SrFeTeO6 (space group P-31c) was studied in r²SCAN+U, where its formation energy equals -1.8 eV per atom.

Within r²SCAN, MgPd2In3 (space group Cmcm) is found to have a mean Bader basin volume (Mg) of 6.5 Å³, a mean Bader basin volume (Pd) of 23.0 Å³ and a mean Bader basin volume (In) of 24.0 Å³.

Lu2OsAg (space group Fm-3m) was studied in r²SCAN, where its colour CIELAB (L*) equals 74, its colour CIELAB (a*) equals 5, its colour CIELAB (b*) equals 2 and its colour CIELAB (C*) equals 5.

Within r²SCAN, V3W3Mo2 (space group Immm) is found to have a colour CIELAB (L*) of 80, a colour CIELAB (a*) of 2, a colour CIELAB (b*) of 0.00 and a colour CIELAB (C*) of 2.

Within r²SCAN + spin-orbit coupling, Cs3LiMg2Br8 (space group P-3m1) is found to have a r2SCAN gap with the coupling of 4.97 eV.

La2Al3Si (space group Pmm2) was studied in r²SCAN, where its elastic constant (C11) equals 164 GPa, its elastic constant (C12) equals 39.5 GPa, its elastic constant (C13) equals 42.4 GPa, its elastic constant (C22) equals 96.4 GPa, its elastic constant (C23) equals 39.4 GPa and its elastic constant (C33) equals 168 GPa.

Within r²SCAN+U, manganese selenate (MnSeO4) (space group Pmn21) is found to have a distance to the next valence band of its spin of 0.00 eV.

Within r²SCAN, Mg2Ni3Ga2 (space group R-3m) is found to have a shear modulus of 43.8 GPa, a Young's modulus of 115 GPa, a Poisson ratio of 0.32, a density of 6.14 g/cm³, a hydrostatic bulk modulus of 105 GPa and a universal anisotropy index of 0.90.